{"compound": "Zr3O", "space_group": "No. 180", "system": "no spin", "method": "r²SCAN", "formation enthalpy [eV/atom]": -1.5}